Calculated properties

crystal; symmetry; method; result
Ca2ZnBi2; #14; r2SCAN+rVV10; "distance between the nearest zinc and bismuth atoms 2.69 Å; distance between the nearest calcium and bismuth atoms 3.19 Å"
La2NBr2F; #72; DFT (r2SCAN); "distance between the nearest lanthanum and nitrogen atoms 2.34 Å; distance between the nearest lanthanum and fluorine atoms 2.59 Å; distance between the nearest lanthanum and bromine atoms 3.24 Å"
Y2Pd4Ga3Sn; #115; DFT (r2SCAN); "distance between the nearest palladium and gallium atoms 2.44 Å; distance between the nearest palladium and tin atoms 2.66 Å; distance between the nearest yttrium and palladium atoms 3.14 Å"
KDyMgCl6; #163; r2SCAN+rVV10; "distance between the nearest magnesium and chlorine atoms 2.51 Å; distance between the nearest dysprosium and chlorine atoms 2.63 Å; distance between the nearest potassium and chlorine atoms 3.08 Å"
La3Ru2; #167; DFT (r2SCAN); distance between the nearest lanthanum and ruthenium atoms 2.83 Å
Y3TiPt12; #123; DFT (r2SCAN); "distance between nearest platinum atoms 2.74 Å; distance between the nearest titanium and platinum atoms 2.74 Å; distance between the nearest yttrium and platinum atoms 2.87 Å"
TlCuScBr6; C2; r2SCAN+U+rVV10; "distance between the nearest copper and bromine atoms 2.44 Å; distance between the nearest scandium and bromine atoms 2.57 Å; distance between the nearest thallium and bromine atoms 3.20 Å"
V2Pd9Pt; #123; DFT (r2SCAN); "distance between the nearest vanadium and palladium atoms 2.66 Å; distance between nearest palladium atoms 2.72 Å; distance between the nearest palladium and platinum atoms 2.74 Å"